formula, symmetry, functional, surface energy σ [J/m2]
hexagonal Os₃Zr₃BP₂(20-21) surface, #189, GGA-PBEsol, 2.27
cubic Mn₂Sb₂O₇(211) surface, #227, r²SCAN+U, 1.04